Simulation summary

rhombohedral Ga6BAs7 [R3m, #160] by PET-MAD-S 1.6 (machine-learned potential) → lowest optical-branch frequency at the BZ center (negative for an imaginary mode) 36.98 cm-1
trigonal ordered Mg0.5Cd0.5S [P3m1, #156], lattice parameters set to MgZnS2 values by PET-MAD-S 1.6 (machine-learned potential) → lowest optical-branch frequency at the BZ center (negative for an imaginary mode) 36.57 cm-1
monoclinic Mg2BeCd2HgS6 [Pm, #6] by PET-OMat-S (machine-learned potential) → lowest optical-branch frequency at the BZ center (negative for an imaginary mode) 27.11 cm-1
SrIr4P3 [P4/mmm] by PET-OMat-S (machine-learned potential) → lowest optical-branch frequency at the BZ center (negative for an imaginary mode) 34.52 cm-1
monoclinic niobium tungsten molybdenum sulfide (NbWMoS6) [Cm, #8] by rVV10 → lowest optical-branch frequency at the BZ center (negative for an imaginary mode) 104.2 cm-1
tetragonal Ta-Ti-Mo compound TaTi2Mo3 [I4/mmm, #139] by DFT-PBEsol → lowest optical-branch frequency at the BZ center (negative for an imaginary mode) 55.63 cm-1
tetragonal zirconium platinum iridium silicide (Zr2PtIr3Si4) [P-4m2, #115] by PET-OMat-S (machine-learned potential) → lowest optical-branch frequency at the BZ center (negative for an imaginary mode) 59.53 cm-1
rhombohedral NaGeP [R3m, #160] by PET-OMat-S (machine-learned potential) → lowest optical-branch frequency at the BZ center (negative for an imaginary mode) 102.2 cm-1
BeCu2ZrS4 [I-42m] by SevenNet-0 (machine-learned potential) → lowest optical-branch frequency at the BZ center (negative for an imaginary mode) 53.10 cm-1
TaNb2VN4 [Pmm2], at 6 GPa by DFT-PBEsol → lowest optical-branch frequency at the BZ center (negative for an imaginary mode) 189.0 cm-1
V2NbCo3 [P4/mmm] by DFT-r2SCAN (remark: doubtful: it relaxed to a cell whose proportions differ from the given one's by over 8%) → lowest optical-branch frequency at the BZ center (negative for an imaginary mode) 126.7 cm-1
C24H15F6O8BiS8 [P-1] by rVV10 → lowest optical-branch frequency at the BZ center (negative for an imaginary mode) -1031 cm-1
tetragonal Pd5GeP [P4/mmm, #123] by PET-OMAD-S (machine-learned potential) → lowest optical-branch frequency at the BZ center (negative for an imaginary mode) 77.54 cm-1
tetragonal Mn-Pd-Ni compound Mn4Pd4Ni [I4/mmm, #139] by MACE-MPA-0 (machine-learned potential) → lowest optical-branch frequency at the BZ center (negative for an imaginary mode) 88.90 cm-1
Cu2CdSiS2Se2 [C2] by DFT-PBEsol → lowest optical-branch frequency at the BZ center (negative for an imaginary mode) 50.82 cm-1
monoclinic Ru-Ni-Al compound Ru4NiAl5 [C2/m, #12] by DFT-PBEsol → lowest optical-branch frequency at the BZ center (negative for an imaginary mode) 141.1 cm-1